Ga2NP (P-6m2, hexagonal) was studied in r2SCAN+rVV10 (remark: doubtful), where its density of states within about 0.2 eV of the Fermi energy equals 0.033 states/eV per atom. LiPtGa2 (Fm-3m) was studied in DFT-PBEsol, where its bulk modulus K equals 119 GPa. Within DFT-PBEsol, double perovskite cesium sodium scandium chloride (Fm-3m, cubic) is found to have a calculated band gap Eg of 3.96 eV. AlSb (F-43m) (+1.6% uniaxial strain along [110], other dimensions held) was studied in PBE0, where its calculated lowest direct bandgap equals 2.593 eV. In experiments on unstrained AlSb (F-43m), the smallest direct gap is 2.22 eV (300 K). HfSiC2 (Cm, monoclinic) was studied in DFT (LDA), where its calculated band gap Eg equals 0.00 eV. SnGe (F222) was studied in DFT-PBEsol, where its density of states within about 0.2 eV of the Fermi energy equals 0.444 states/eV per atom. Within DFT-r2SCAN, Sn2C3Si3 (P3m1) (at 2 GPa) is found to have a calculated band gap Eg of 0.00 eV. TaVN2 (Imm2) was studied in DFT-PBEsol, where its atomic volume equals 9.6 A^3/atom.